Calculated properties

RPBE//rev-vdW-DF2 gives SiH$_3$N(CH$_3$)$_2$* on Si-terminated TaSi$_2$(10$\bar{1}$2) precovered with 11.8 Si*/nm² (A = 1.53 nm²) (remark: the same calculation in rev-vdW-DF2 missed its lab check on clean surfaces) an adsorption energy (negative values indicate binding) of -0.10 eV.
optB88-vdW//rev-vdW-DF2 predicts that Si$_2$H$_6$(ads) on Ir(211) with an initial acetylacetonate coverage of 1.6 per nm² (1.82 nm² cell, acac: acetylacetonate) (remark: the same calculation in rev-vdW-DF2 missed its lab check on clean surfaces; it may split as it lands; the layer has a lower arrangement that the search missed) has an adsorption energy (negative values indicate binding) of -0.66 eV.
rev-vdW-DF2 predicts that MoO$_2$(acac)2 adsorbed on Mo(321) precovered with 5.4 Al per nm² (1.67 nm² cell, acac: acetylacetonate) (remark: this method missed its lab check on clean surfaces) has an adsorption energy (negative values indicate binding) of -6.09 eV.
ωB97M-V//r2SCAN+rVV10 predicts that SiH$_2$Cl$_2$ on P-dimer-terminated InP(100)-(2×2) with an H coverage of one per dimer (molecular adsorption, coverage 0.72 nm⁻²) (remark: not checked against measurements; at best metastable, as a reacted form is lower in r2SCAN+rVV10) has an E$_{ads}$ (negative for stable adsorption) of -0.61 eV.
r2SCAN+rVV10 gives SiH2(NHtBu)2 adsorbed on 4H-SiC(0001), with one H on each top Si atom (molecular adsorption, coverage 0.64 nm⁻²) (remark: not checked against measurements) an E$_{ads}$ (negative for stable adsorption) of -0.49 eV.
r2SCAN+rVV10//rev-vdW-DF2 predicts that CH$_3$Cl* on Al-terminated NiAl(100) (remark: the same calculation in rev-vdW-DF2 missed its lab check) has an adsorption energy (negative values indicate binding) of -0.55 eV and a formation energy taking CH$_4$(g), HCl(g) and H$_2$(g) as reference states of 0.39 eV.
r2SCAN+rVV10 gives SiH$_3$(NiPr$_2$) on the rutile TiO$_2$ (110) surface, bare (molecular adsorption, coverage 0.87 nm⁻²) (remark: not checked against measurements; depends on the slab's thickness; at best metastable, as a reacted form is lower in r2SCAN+rVV10) an E$_{ads}$ (negative for stable adsorption) of -1.02 eV.
rev-vdW-DF2 gives Ta(NMe2)5 adsorbed on bare TiN(111), ending in Ti (coverage 0.68 per nm², intact) (remark: the same calculation in r2SCAN+rVV10 missed its lab check; at best metastable, as a reacted form is lower in r2SCAN+rVV10) an E$_{ads}$ (negative for stable adsorption) of -0.98 eV.